Relaxed structures from a DFT study of these cases:
- a Ga dangling bond (backed by two As and one O) with added NH2 near the interface of Al2O3 on cation-terminated In0.5Ga0.5As(001)
- a Ga dangling bond (backed by two As and one O) near the interface of Al2O3 on cation-terminated In0.5Ga0.5As(001)

They can include metastable forms and reference structures, such as a clean host or a free molecule. Learned potentials proposed many of the starting structures, and made any amorphous part.

A periodic cell (Al58As48Ga28H3In28NO98), relaxed in r2SCAN:
264
Lattice="11.849 0 0 0 11.7451 0 0.4268 0.5867 31.418" pbc="T T T"
In 6.578 5.663 0.014
In 0.457 0.101 0.083
Ga 9.143 3.135 0.092
O 7.831 10.667 0.191
In 11.393 6.728 0.299
In 5.923 0.365 0.373
Ga 2.807 3.16 0.504
Ga 2.957 9.209 0.88
Ga 8.93 9.348 0.854
As 4.455 4.748 1.534
As 7.699 1.807 1.647
As 10.309 4.735 1.637
As 1.577 7.498 1.82
As 7.565 7.474 1.76
As 10.567 10.77 1.907
As 1.625 1.59 1.95
As 4.489 10.652 2.01
In 6.005 3.266 3.085
Ga 9.038 0.372 3.222
In 11.891 3.242 3.163
Ga 3.11 6.084 3.179
Ga 8.924 6.073 3.243
In 6.026 8.977 3.282
In 0.117 9.117 3.339
Ga 3.045 0.283 3.439
As 1.719 4.64 4.643
As 7.666 10.542 4.632
As 4.497 1.799 4.708
As 10.316 1.837 4.735
As 7.567 4.639 4.711
As 4.363 7.587 4.72
As 10.326 7.572 4.684
As 1.708 10.525 4.844
In 6.062 0.249 6.134
In 0.123 6.128 6.129
Ga 8.986 9.079 6.137
In 11.912 0.318 6.178
Ga 3.081 3.214 6.155
Ga 8.946 3.228 6.207
In 6.004 6.143 6.17
Ga 3.059 9.053 6.247
As 1.705 1.761 7.631
As 4.416 4.675 7.645
As 10.354 4.685 7.629
As 7.611 7.632 7.621
As 10.333 10.547 7.622
As 4.452 10.551 7.64
As 7.613 1.724 7.658
As 1.679 7.587 7.665
Ga 3.064 0.276 9.083
Ga 8.985 0.258 9.107
In 6.016 3.208 9.112
In 11.941 3.209 9.111
Ga 3.057 6.128 9.105
Ga 8.992 6.164 9.073
In 6.021 9.081 9.124
In 11.918 9.08 9.099
As 7.632 4.704 10.55
As 1.673 10.561 10.543
As 4.415 1.741 10.569
As 10.355 1.721 10.579
As 1.674 4.703 10.574
As 4.429 7.575 10.574
As 10.347 7.592 10.581
As 7.627 10.542 10.584
In 6.057 0.31 12.032
Ga 3.04 3.23 11.998
Ga 9 3.238 12.006
Ga 3.014 9.047 11.964
Ga 8.971 9.045 12.033
In 11.947 0.257 12.074
In 6.057 6.148 12.075
In 11.947 6.15 12.09
As 4.402 10.51 13.354
As 1.664 1.825 13.483
As 7.639 1.824 13.488
As 10.365 4.647 13.548
As 4.422 4.66 13.486
As 1.675 7.657 13.549
As 10.323 10.49 13.498
As 7.661 7.594 13.579
Ga 3.083 0.278 14.74
Ga 9 0.302 14.882
Ga 3.062 6.13 14.926
In 5.993 9.145 14.893
In 5.977 3.203 15.008
In 11.941 3.224 15.103
Ga 9.025 6.074 15.063
In 11.815 9 15.067
As 1.621 10.71 16.2
As 4.505 1.478 16.326
As 7.468 10.776 16.296
As 4.506 7.569 16.377
As 10.378 1.588 16.488
As 7.653 4.551 16.525
As 1.777 4.723 16.481
As 10.386 7.445 16.68
Ga 2.911 9.064 17.402
Ga 8.765 9.126 17.488
Ga 3.078 2.921 17.615
In 6.428 6.456 17.788
In 0.438 0.493 18.005
Ga 8.892 2.832 17.992
O 1.537 8.016 18.146
In 6.098 0.405 18.269
In 0.503 6.201 18.298
O 7.388 8.177 18.383
O 1.633 2.132 18.575
O 7.871 1.504 18.91
O 4.348 3.349 18.928
H 9.664 3.715 19.009
O 2.831 10.035 19.081
O 8.763 10.18 19.111
O 3.388 6.041 19.501
O 4.349 0.716 19.583
Al 1.373 9.001 19.581
O 5.745 10.265 19.667
O 0.753 4.633 19.753
Al 4.597 4.855 19.773
O 6.087 5.848 19.783
Al 7.239 9.312 19.752
O 11.52 9.345 19.826
O 11.683 11.77 19.935
Al 1.175 2.964 20.062
Al 10.212 10.648 20.113
Al 4.06 10.803 20.134
O 11.814 6.968 20.459
Al 4.405 2.263 20.555
Al 8.048 1.485 20.729
O 11.492 2.51 20.814
O 6.308 2.215 20.877
O 2.287 8.337 20.945
Al 3.127 6.834 20.987
O 9.607 0.499 21.1
O 2.626 2.942 21.079
Al 0.496 5.524 21.235
O 7.223 8.223 21.188
Al 11.032 8.348 21.327
O 4.786 4.037 21.358
Al 6.226 6.728 21.353
O 9.616 9.546 21.4
O 8.6 3.108 21.483
Al 11.451 0.845 21.607
O 3.213 10.635 21.79
Al 10.326 3.296 21.935
Al 6.742 3.701 21.885
O 7.381 11.937 21.902
O 2.157 5.677 21.982
O 4.58 6.953 21.98
O 4.343 1.214 22.146
O 10.999 4.919 22.219
O 6.969 5.448 22.339
O 1.27 0.936 22.364
Al 3.098 4.091 22.426
O 9.926 7.396 22.469
Al 8.523 8.559 22.486
O 0.359 9.057 22.515
Al 2.176 9.265 22.469
Al 6.023 1.105 22.585
Al 9.009 11.5 22.798
Al 2.903 12.136 22.781
O 10.89 11.447 23.012
O 11.03 2.344 23.256
O 6.56 2.711 23.338
Al 10.325 6.029 23.479
O 1.629 3.757 23.6
O 2.895 8.11 23.634
O 4.183 4.773 23.676
O 8.573 9.967 23.66
Al 1.058 2.069 23.772
Al 3.817 6.573 23.789
O 7.63 7.681 23.822
Al 11.822 10.226 23.812
O 8.866 1.167 23.953
Al 7.347 5.973 24.019
O 1.799 10.333 24.072
O 9.001 5.162 24.23
O 6.2 0.473 24.344
O 2.825 1.306 24.318
O 11.779 6.358 24.453
Al 7.358 1.793 24.59
Al 1.209 5.101 24.738
O 5.271 6.805 24.754
Al 10.334 1.695 24.907
Al 8.19 8.937 25.087
Al 2.409 8.986 25.102
O 12.11 1.439 25.211
Al 5.063 4.717 25.226
O 6.833 4.809 25.241
O 11.032 9.551 25.231
O 2.655 5.937 25.259
O 6.367 9.537 25.368
O 9.486 7.563 25.566
Al 8.57 4.15 25.725
Al 11.415 7.761 25.717
Al 3.737 1.473 25.829
O 10.271 3.369 25.818
Al 6.108 11.226 25.809
O 4.648 3.057 25.92
Al 5.402 8.164 25.897
O 7.857 2.531 26.058
O 1.254 8.31 26.222
O 3.734 8.762 26.225
O 9.778 0.509 26.289
O 1.064 4.298 26.322
O 4.598 11.8 26.484
O 8.598 9.713 26.678
Al 10.298 10.509 26.686
Al 0.757 1.037 26.814
O 4.553 5.365 26.917
Al 2.639 5.104 27.032
O 2.418 1.481 27.054
Al 11.459 3.67 27.129
O 11.146 6.556 27.079
Al 9.38 6.671 27.081
O 6.57 7.494 27.098
O 12.125 11.164 27.052
O 6.979 12.043 27.165
O 8.719 5.065 27.266
Al 8.48 1.284 27.381
Al 2.613 8.093 27.605
Al 4.884 3.654 27.686
O 11.592 2.058 27.873
O 1.933 6.451 27.995
Al 7.621 8.89 28.028
Al 5.606 6.341 28.144
O 3.139 3.787 28.209
O 10.816 9.464 28.201
Al 5.45 12.045 28.308
O 4.936 2.059 28.382
O 4.174 7.563 28.422
O 6.019 9.753 28.413
O 8.797 2.688 28.529
O 6.264 4.605 28.504
Al 12.123 6.216 28.481
O 8.852 7.504 28.478
Al 12.224 10.403 28.609
Al 3.096 1.907 28.668
Al 8.021 4.232 28.73
O 11.84 4.488 28.737
O 1.964 9.512 28.702
O 9.248 12.083 28.859
O 3.735 11.874 29.097
Al 10.62 1.389 29.245
Al 5.201 8.583 29.429
Al 9.967 8.521 29.462
O 8.41 9.56 29.518
O 11.432 7.213 29.696
O 11.776 11.745 29.724
O 6.2 7.135 29.751
Al 3.033 10.469 29.765
O 6.516 12.066 29.807
O 1.793 2.052 29.889
Al 8.076 11.221 29.866
Al 0.777 3.504 30.045
H 5.028 2.807 30.336
O 8.356 4.759 30.438
O 10.972 2.662 30.576
O 4.193 9.389 30.592
H 4.04 1.677 30.892
O 1.735 4.498 31.109
N 4.601 2.473 31.201
O 10.427 8.877 31.174
O 2.181 10.811 31.26

A periodic cell (Al58As48Ga28H3In28NO98), relaxed in HSE06:
264
Lattice="11.849 0 0 0 11.7451 0 0.4268 0.5867 31.418" pbc="T T T"
In 0.471 0.106 0.046
In 6.524 5.64 0.013
Ga 9.055 3.109 0.077
O 7.879 10.554 0.104
In 11.409 6.575 0.267
Ga 2.565 3.301 0.368
In 6.173 11.746 0.462
Ga 2.912 9.163 0.833
Ga 8.965 9.24 0.834
As 4.375 4.716 1.496
As 7.633 1.789 1.666
As 10.229 4.69 1.657
As 1.528 7.47 1.81
As 7.51 7.451 1.764
As 1.582 1.638 1.907
As 10.542 10.756 1.871
As 4.42 10.623 2.01
In 5.91 3.244 3.078
Ga 9.017 0.342 3.223
In 11.828 3.224 3.178
Ga 3.07 6.068 3.169
Ga 8.875 6.058 3.249
In 5.982 8.954 3.299
In 0.071 9.104 3.316
Ga 2.995 0.334 3.415
As 1.669 4.63 4.639
As 7.625 10.526 4.631
As 4.457 1.789 4.728
As 10.281 1.808 4.746
As 7.503 4.612 4.693
As 4.323 7.562 4.724
As 10.294 7.56 4.678
As 1.674 10.525 4.801
In 6.033 0.235 6.141
In 0.088 6.123 6.129
Ga 8.955 9.063 6.138
In 11.889 0.295 6.177
Ga 3.031 3.214 6.165
Ga 8.899 3.213 6.202
In 5.97 6.124 6.173
Ga 3.022 9.057 6.232
As 1.663 1.749 7.634
As 4.383 4.667 7.649
As 10.32 4.675 7.62
As 7.574 7.618 7.619
As 4.42 10.542 7.637
As 10.306 10.535 7.621
As 7.573 1.716 7.663
As 1.642 7.588 7.657
Ga 3.036 0.27 9.088
Ga 8.96 0.252 9.11
In 5.984 3.205 9.118
In 11.906 3.206 9.109
Ga 3.026 6.131 9.107
Ga 8.964 6.155 9.076
In 5.992 9.073 9.122
In 11.892 9.075 9.105
As 1.644 10.555 10.548
As 4.393 1.734 10.574
As 10.334 1.716 10.582
As 1.641 4.699 10.571
As 7.601 4.698 10.554
As 4.409 7.573 10.577
As 10.326 7.586 10.581
As 7.596 10.535 10.583
In 6.037 0.307 12.037
Ga 3.016 3.228 12.002
Ga 8.978 3.234 12.012
Ga 2.995 9.047 11.973
Ga 8.95 9.043 12.036
In 11.928 0.259 12.079
In 6.036 6.148 12.08
In 11.927 6.151 12.093
As 4.388 10.513 13.364
As 1.643 1.823 13.492
As 7.616 1.819 13.494
As 10.352 4.647 13.548
As 4.407 4.658 13.487
As 10.309 10.492 13.5
As 7.639 7.593 13.582
As 1.655 7.655 13.554
Ga 3.07 0.281 14.761
Ga 8.987 0.302 14.895
Ga 3.051 6.131 14.934
In 5.985 9.155 14.898
In 5.963 3.206 15.011
In 11.928 3.233 15.106
Ga 9.015 6.076 15.068
In 11.807 9.012 15.069
As 1.601 10.717 16.224
As 4.508 1.48 16.34
As 7.459 10.773 16.314
As 4.503 7.575 16.374
As 10.371 1.601 16.493
As 7.635 4.558 16.525
As 1.765 4.721 16.49
As 10.391 7.448 16.676
Ga 2.909 9.068 17.412
Ga 8.771 9.122 17.501
Ga 3.079 2.924 17.635
In 6.421 6.466 17.794
In 0.423 0.515 18.022
Ga 8.875 2.834 18.007
O 1.54 8.018 18.158
In 6.101 0.407 18.29
In 0.508 6.209 18.308
O 7.387 8.179 18.387
O 1.627 2.142 18.584
O 7.864 1.504 18.928
O 4.352 3.345 18.94
H 9.646 3.735 19.011
O 2.852 10.031 19.09
O 8.783 10.169 19.12
O 3.394 6.029 19.507
O 4.368 0.716 19.602
Al 1.389 9.005 19.592
O 5.763 10.275 19.675
O 0.741 4.638 19.757
Al 4.602 4.847 19.787
O 6.087 5.847 19.776
Al 7.251 9.313 19.758
O 11.545 9.359 19.846
O 11.687 11.783 19.946
Al 1.182 2.975 20.073
Al 10.229 10.655 20.133
Al 4.075 10.805 20.151
O 11.821 6.971 20.459
Al 4.41 2.261 20.581
Al 8.057 1.485 20.751
O 11.508 2.512 20.831
O 6.314 2.213 20.896
O 2.305 8.335 20.945
Al 3.13 6.824 20.987
O 9.619 0.497 21.115
O 2.635 2.95 21.082
Al 0.489 5.526 21.242
O 7.235 8.218 21.186
Al 6.236 6.723 21.346
Al 11.053 8.353 21.335
O 4.796 4.03 21.365
O 9.633 9.541 21.402
O 8.616 3.103 21.495
Al 11.476 0.857 21.64
O 3.237 10.636 21.803
Al 6.752 3.694 21.901
O 7.393 11.942 21.917
Al 10.341 3.288 21.957
O 2.153 5.675 21.979
O 4.589 6.949 21.965
O 4.344 1.213 22.179
O 11.002 4.917 22.235
O 6.975 5.446 22.336
O 1.3 0.938 22.404
Al 3.099 4.098 22.428
O 9.946 7.399 22.466
Al 8.541 8.556 22.484
O 0.386 9.055 22.521
Al 2.201 9.266 22.463
Al 6.03 1.102 22.602
Al 9.029 11.501 22.802
Al 2.921 12.118 22.845
O 10.916 11.441 23.015
O 11.063 2.323 23.262
O 6.576 2.701 23.347
Al 10.329 6.042 23.493
O 1.654 3.756 23.611
O 2.924 8.114 23.622
O 4.194 4.79 23.659
O 8.597 9.965 23.653
Al 1.099 2.066 23.815
Al 3.844 6.581 23.779
O 7.648 7.689 23.819
Al 11.854 10.227 23.809
O 8.9 1.168 23.945
Al 7.337 5.986 24.019
O 1.836 10.337 24.059
O 8.998 5.178 24.23
O 6.229 0.461 24.357
O 2.836 1.285 24.394
O 11.802 6.364 24.442
Al 7.389 1.773 24.579
Al 1.234 5.113 24.734
O 5.311 6.817 24.72
Al 10.362 1.692 24.918
Al 8.22 8.943 25.082
Al 2.445 8.986 25.087
Al 5.065 4.714 25.208
O 6.834 4.802 25.224
O 2.679 5.948 25.246
O 11.071 9.566 25.234
O 12.143 1.494 25.271
O 6.399 9.544 25.382
O 9.519 7.565 25.534
Al 8.566 4.148 25.706
Al 11.446 7.779 25.7
O 10.27 3.376 25.789
Al 6.117 11.229 25.829
Al 3.727 1.493 25.941
O 4.616 3.091 25.906
Al 5.436 8.161 25.881
O 7.867 2.526 26.039
O 1.289 8.325 26.206
O 3.77 8.76 26.203
O 9.784 0.508 26.274
O 1.08 4.32 26.321
O 4.613 11.795 26.515
O 8.641 9.696 26.675
Al 10.329 10.522 26.686
Al 0.819 1.083 26.878
O 4.577 5.399 26.882
Al 2.671 5.121 27.022
O 11.173 6.579 27.046
Al 9.41 6.659 27.041
Al 11.459 3.668 27.086
O 6.598 7.487 27.083
O 12.139 11.209 27.065
O 2.46 1.534 27.206
O 8.733 5.062 27.244
O 7 12.029 27.183
Al 8.484 1.297 27.361
Al 2.641 8.11 27.586
Al 4.9 3.685 27.658
O 11.562 2.076 27.873
O 1.956 6.469 27.976
Al 7.669 8.846 28.014
Al 5.617 6.351 28.123
O 3.189 3.867 28.238
O 10.871 9.451 28.19
O 5.014 2.088 28.288
Al 5.466 12.116 28.315
Al 12.147 6.21 28.435
O 4.197 7.581 28.404
O 8.741 2.684 28.517
O 6.268 4.638 28.482
O 8.896 7.468 28.454
O 6.108 9.719 28.456
Al 0.408 10.415 28.598
Al 8.007 4.239 28.704
O 11.762 4.506 28.681
O 2.015 9.556 28.67
O 9.26 12.077 28.818
Al 3.203 2.05 28.917
Al 10.621 1.367 29.229
O 3.809 11.932 29.173
Al 10.028 8.478 29.435
Al 5.225 8.578 29.424
O 8.491 9.518 29.483
O 11.484 7.194 29.67
Al 3.08 10.509 29.741
O 11.754 11.726 29.731
O 6.196 7.12 29.753
Al 8.091 11.165 29.753
O 6.553 12.058 29.825
O 1.623 2.096 29.892
Al 0.603 3.522 30.015
O 8.297 4.748 30.439
H 4.99 3.092 30.454
O 10.85 2.671 30.555
O 4.203 9.387 30.577
N 4.066 2.734 30.669
O 1.458 4.627 31.073
H 4.207 1.895 31.224
O 10.434 8.756 31.181
O 2.181 10.811 31.224

A periodic cell (Al58As48Ga28H3In28NO98), relaxed in HSE06:
264
Lattice="11.849 0 0 0 11.7451 0 0.4268 0.5867 31.418" pbc="T T T"
In 6.544 5.669 0.02
In 0.476 0.083 0.1
Ga 9.115 3.129 0.067
O 7.814 10.657 0.187
In 11.367 6.72 0.297
In 5.905 0.357 0.374
Ga 2.805 3.146 0.503
Ga 8.907 9.335 0.842
Ga 2.956 9.194 0.864
As 4.453 4.732 1.545
As 7.683 1.796 1.641
As 10.293 4.721 1.629
As 1.557 7.492 1.812
As 7.546 7.463 1.766
As 10.559 10.752 1.899
As 1.616 1.587 1.958
As 4.484 10.636 2.012
In 6.003 3.254 3.091
Ga 9.029 0.361 3.213
In 11.874 3.237 3.162
Ga 3.095 6.076 3.174
Ga 8.917 6.062 3.242
In 6.017 8.968 3.289
In 0.107 9.108 3.338
Ga 3.039 0.27 3.44
As 1.702 4.632 4.64
As 7.655 10.535 4.632
As 4.493 1.789 4.709
As 10.309 1.825 4.732
As 7.556 4.631 4.713
As 4.354 7.576 4.72
As 10.322 7.563 4.683
As 1.693 10.516 4.843
In 6.055 0.241 6.135
In 0.114 6.119 6.129
Ga 8.977 9.07 6.137
In 11.902 0.31 6.176
Ga 3.07 3.205 6.153
Ga 8.938 3.217 6.208
In 5.993 6.134 6.169
Ga 3.049 9.044 6.247
As 1.689 1.753 7.63
As 4.409 4.667 7.644
As 10.35 4.677 7.629
As 7.596 7.623 7.62
As 4.446 10.543 7.638
As 10.327 10.54 7.622
As 7.6 1.716 7.659
As 1.664 7.578 7.666
Ga 3.054 0.268 9.082
Ga 8.976 0.251 9.109
In 6.006 3.201 9.11
In 11.932 3.203 9.11
Ga 3.047 6.121 9.107
Ga 8.982 6.155 9.073
In 6.012 9.073 9.122
In 11.91 9.074 9.099
As 1.66 10.553 10.544
As 4.409 1.734 10.568
As 10.351 1.715 10.58
As 1.661 4.695 10.575
As 7.617 4.696 10.55
As 4.425 7.571 10.575
As 10.341 7.588 10.579
As 7.612 10.534 10.583
In 6.046 0.302 12.03
Ga 3.031 3.221 12
Ga 8.989 3.229 12.006
Ga 3.006 9.042 11.967
Ga 8.961 9.039 12.033
In 11.939 0.253 12.073
In 6.047 6.142 12.074
In 11.938 6.148 12.086
As 4.396 10.508 13.359
As 1.653 1.816 13.488
As 7.623 1.814 13.489
As 10.359 4.646 13.541
As 4.416 4.654 13.484
As 10.317 10.487 13.496
As 7.647 7.588 13.579
As 1.663 7.65 13.551
Ga 3.075 12.017 14.755
Ga 8.988 0.294 14.884
Ga 3.054 6.122 14.929
In 5.984 9.141 14.891
In 5.968 3.199 15.004
In 11.931 3.227 15.093
Ga 9.017 6.069 15.062
In 11.809 9.002 15.061
As 1.604 10.706 16.215
As 4.506 1.479 16.334
As 7.457 10.763 16.303
As 4.501 7.565 16.374
As 10.367 1.599 16.479
As 7.637 4.551 16.522
As 1.763 4.713 16.484
As 10.389 7.441 16.671
Ga 2.901 9.054 17.409
Ga 8.758 9.107 17.491
Ga 3.07 2.916 17.63
In 6.414 6.449 17.793
In 0.416 0.51 17.994
Ga 8.87 2.827 17.995
O 1.531 8.005 18.157
In 6.095 0.395 18.27
In 0.497 6.197 18.296
O 7.378 8.163 18.384
O 1.621 2.13 18.583
O 7.853 1.497 18.915
O 4.337 3.344 18.942
H 9.641 3.716 19.012
O 2.84 10.018 19.086
O 8.764 10.156 19.11
O 3.383 6.03 19.515
O 4.359 0.708 19.587
Al 1.377 8.991 19.591
O 5.749 10.262 19.669
O 0.736 4.628 19.754
Al 4.587 4.846 19.79
O 6.075 5.839 19.782
Al 7.236 9.299 19.751
O 11.533 9.347 19.846
O 11.658 11.771 19.911
Al 1.171 2.963 20.07
Al 10.208 10.634 20.115
Al 4.063 10.797 20.137
O 11.809 6.962 20.456
Al 4.405 2.257 20.564
Al 8.044 1.481 20.735
O 11.491 2.502 20.825
O 6.305 2.215 20.883
Al 3.12 6.823 20.997
O 2.29 8.33 20.952
O 9.6 0.486 21.098
O 2.623 2.941 21.086
Al 0.484 5.52 21.234
O 7.217 8.21 21.186
Al 11.035 8.34 21.331
O 4.782 4.027 21.369
Al 6.22 6.715 21.352
O 9.612 9.526 21.392
O 8.601 3.099 21.485
Al 11.448 0.83 21.592
O 3.207 10.636 21.788
Al 10.324 3.287 21.942
Al 6.742 3.691 21.891
O 7.382 11.942 21.91
O 2.143 5.669 21.984
O 4.576 6.941 21.98
O 4.344 1.204 22.149
O 10.991 4.914 22.221
O 6.969 5.439 22.338
O 1.262 0.935 22.362
Al 3.089 4.091 22.431
O 9.925 7.387 22.468
Al 8.522 8.546 22.481
O 0.36 9.042 22.52
Al 2.175 9.263 22.468
Al 6.023 1.103 22.591
Al 9.013 11.493 22.793
Al 2.897 12.138 22.779
O 10.896 11.432 22.988
O 11.023 2.352 23.272
O 6.567 2.701 23.338
Al 10.32 6.025 23.482
O 1.625 3.753 23.604
O 2.897 8.107 23.628
O 8.574 9.956 23.647
O 4.174 4.777 23.678
Al 1.042 2.068 23.767
Al 3.814 6.573 23.791
O 7.627 7.677 23.822
Al 11.822 10.218 23.803
O 8.883 1.147 23.957
Al 7.349 5.968 24.017
O 1.797 10.323 24.064
O 8.998 5.163 24.238
O 6.21 0.47 24.349
O 2.819 1.3 24.317
O 11.771 6.354 24.456
Al 7.376 1.779 24.578
Al 1.204 5.102 24.734
O 5.263 6.809 24.757
Al 10.326 1.708 24.927
Al 8.191 8.939 25.08
Al 2.404 8.976 25.092
O 12.103 1.448 25.214
Al 5.055 4.729 25.228
O 6.825 4.812 25.237
O 11.035 9.557 25.229
O 2.646 5.94 25.253
O 6.368 9.545 25.374
O 9.486 7.57 25.563
Al 8.563 4.157 25.737
Al 11.41 7.764 25.714
Al 3.733 1.484 25.827
O 10.269 3.381 25.838
Al 6.116 11.235 25.822
O 4.633 3.071 25.923
Al 5.4 8.17 25.896
O 7.871 2.53 26.031
O 1.251 8.311 26.215
O 3.729 8.766 26.213
O 9.778 0.522 26.309
O 1.058 4.309 26.32
O 4.611 11.826 26.489
O 8.602 9.722 26.664
Al 10.299 10.518 26.68
Al 0.755 1.045 26.81
O 4.536 5.377 26.912
Al 2.629 5.113 27.024
O 12.122 11.175 27.05
O 2.415 1.483 27.051
Al 11.464 3.676 27.135
O 11.136 6.567 27.081
Al 9.371 6.686 27.079
O 6.563 7.502 27.098
O 6.984 12.056 27.177
O 8.695 5.09 27.267
Al 8.477 1.313 27.395
Al 2.613 8.099 27.593
Al 4.861 3.673 27.685
O 11.597 2.063 27.879
O 1.929 6.462 27.987
Al 7.623 8.909 28.018
Al 5.59 6.356 28.14
O 3.12 3.796 28.202
O 10.821 9.475 28.194
Al 5.451 12.079 28.308
O 4.924 2.084 28.39
O 4.17 7.576 28.411
O 6.028 9.754 28.411
O 8.695 2.719 28.516
O 6.228 4.633 28.506
Al 12.121 6.225 28.476
O 8.848 7.524 28.473
Al 0.388 10.399 28.593
Al 3.088 1.916 28.663
Al 7.976 4.265 28.729
O 11.844 4.496 28.738
O 1.975 9.524 28.687
O 9.259 12.132 28.889
O 3.739 11.886 29.09
Al 10.68 1.354 29.261
Al 5.202 8.59 29.416
Al 9.967 8.536 29.451
O 8.425 9.592 29.492
O 11.442 7.225 29.693
O 11.808 11.726 29.731
O 6.182 7.139 29.757
Al 3.043 10.478 29.751
O 6.511 12.079 29.809
O 1.785 2.049 29.885
Al 8.076 11.245 29.861
Al 0.776 3.502 30.043
H 5.007 2.777 30.331
O 8.322 4.775 30.444
O 10.962 2.664 30.561
O 4.193 9.392 30.578
H 4.017 1.66 30.903
O 1.738 4.481 31.11
N 4.587 2.452 31.201
O 10.399 8.854 31.173
O 2.197 10.813 31.249
